First-principles data

Task: estimate the vdW-DF3-opt2 result for PdSeS [P21].
Answer: mean atomic volume 20.4 A^3/atom